Compound	Case	Theory	Remark	Result
W in place of one Ti atom 0.4 Å below the Si/Ti-terminated TiSi(210) surface	axes b < c < a	BEEF-vdW on rescaled rev-vdW-DF2 geometries	the same calculation in rev-vdW-DF2 missed its lab check on pure metals; not fully relaxed	substitution energy of W for Ti relative to bulk W and bulk Ti 1.15 eV; segregation energy relative to the equivalent site 5.1 Å below the surface (negative if this site is favored) -0.16 eV
Nb in place of one Ti atom 0.6 Å below the Si/Ti-terminated C54-TiSi2(131) surface	axes a < b < c	rev-vdW-DF2	this method missed its lab check on pure metals	substitution energy of Nb for Ti relative to bulk Nb and bulk Ti 0.12 eV; segregation energy relative to the equivalent site 4.6 Å below the surface (negative if this site is favored) 0.10 eV
Si-terminated TaSi2(10-12) with one Ta atom 4.2 Å below the surface replaced by Zr	-	RPBE on rescaled rev-vdW-DF2 geometries	the same calculation in rev-vdW-DF2 missed its lab check on pure metals	substitution energy of Zr for Ta relative to bulk Zr and bulk Ta -0.04 eV
Rh in place of one Al atom 2.7 Å below the Al-terminated γ-TiAl(110) surface	indices of the four-atom cell	BEEF-vdW on rescaled rev-vdW-DF2 geometries	the same calculation in rev-vdW-DF2 missed its lab check on pure metals	substitution energy of Rh for Al relative to bulk Rh and bulk Al -0.62 eV; segregation energy relative to the equivalent site 5.5 Å below the surface (negative if this site is favored) -0.07 eV
In in place of one Ti atom 5.1 Å below the Si/Ti-terminated Ti5Si3(0001) surface	-	RPBE on rescaled rev-vdW-DF2 geometries	the same calculation in rev-vdW-DF2 missed its lab check on pure metals	reaction energy of In-for-Ti substitution by InH3 gas, with 3/2 H2(g) and solid Ti as by-products 0.21 eV
single cobalt atom substituted into the ruthenium lattice 0.7 Å beneath the (10-10) face	-	BEEF-vdW on rescaled rev-vdW-DF2 geometries	the same calculation in rev-vdW-DF2 missed its lab check on pure metals; its moment differs between functionals, so its structure may too	substitution energy relative to bulk Ru and ferromagnetic bulk Co 0.13 eV
one substitutional Ta at a first-layer Si site on Mo/Si-terminated MoSi2(110) in its tetragonal form	-	BEEF-vdW on rescaled rev-vdW-DF2 geometries	the same calculation in rev-vdW-DF2 missed its lab check on pure metals	substitution energy of Ta for Si relative to bulk Ta and bulk Si 0.49 eV; segregation energy relative to the equivalent site 4.5 Å below the surface (negative if this site is favored) -1.71 eV
Rh_Ru defect 2.1 Å beneath the Al/Ru-terminated (110) surface of RuAl	-	r2SCAN+rVV10 on rescaled rev-vdW-DF2 geometries	the same calculation in rev-vdW-DF2 missed its lab check on pure metals; the slab may have a lower magnetic state	substitution energy of Rh for Ru relative to bulk Rh and bulk Ru -1.01 eV; segregation energy relative to the equivalent site 4.2 Å below the surface (negative if this site is favored) 0.05 eV
substitutional Nb on a top-layer site of the ferromagnetic Ni(111) surface	-	rev-vdW-DF2	this method missed its lab check on pure metals	Nb_Ni defect formation energy (μ_Nb from solid Nb, μ_Ni from ferromagnetic bulk Ni) -0.66 eV; segregation energy relative to the equivalent site 4.0 Å below the surface (negative if this site is favored) 0.08 eV
Pd substituting for Ru in amorphous Ru80P20	arithmetic mean over sites	RPBE on r2SCAN geometries	not checked against measurements; a learned potential made the glass	ΔE_sub, reference: bulk Pd, bulk Ru 0.14 eV